First-principles data

HfTiFe₂H₂ (Amm2, No. 38) / PBE+rVV10L / D(E) averaged from about 0.2 eV below to about 0.2 eV above E_F: 0.760 states/eV per atom / DOS spin polarization near E_F: -13.13 % / maximum site-projected spin moment: 0.311 μ_B
δ2-MoN, +4.5% biaxial strain in the (0001) plane / vdW-DF-cx / D(E) averaged from about 0.2 eV below to about 0.2 eV above E_F: 0.520 states/eV per atom / mean Fermi velocity ⟨v_F⟩: 6.164 10⁵ m/s
FeBSe₃ (R3̄c, No. 167) / GGA-PBE (remark: doubtful) / D(E) averaged from about 0.2 eV below to about 0.2 eV above E_F: 0.680 states/eV per atom
Sc₄CdSnC₂ (P6̄m2, No. 187) / GGA-PBE / D(E) averaged from about 0.2 eV below to about 0.2 eV above E_F: 0.684 states/eV per atom
ZnGeTe₂ (R3̄m, No. 166) / GGA-PBEsol / D(E) averaged from about 0.2 eV below to about 0.2 eV above E_F: 0.314 states/eV per atom / mean Fermi velocity ⟨v_F⟩: 7.931 10⁵ m/s
PtCu₃ (C2/m, No. 12), -2.25% biaxial strain in the (100) plane, other dimensions held / r²SCAN / D(E) averaged from about 0.2 eV below to about 0.2 eV above E_F: 0.340 states/eV per atom / mean Fermi velocity ⟨v_F⟩: 7.091 10⁵ m/s / E_strained − E_unstrained: 19.91 meV/atom / mean in-plane stress σ_∥ (positive = tensile): -11.46 GPa
TiVO₄ (Cmmm, No. 65), +1% biaxial strain in the (010) plane, other dimensions held / GGA-PBE / D(E) averaged from about 0.2 eV below to about 0.2 eV above E_F: 0.493 states/eV per atom / DOS spin polarization near E_F: 99.95 % / maximum site-projected spin moment: 1.083 μ_B
Pt₃Zn₃Sb₂ (Pmm2, No. 25), at 8 GPa / optB88-vdW / D(E) averaged from about 0.2 eV below to about 0.2 eV above E_F: 0.403 states/eV per atom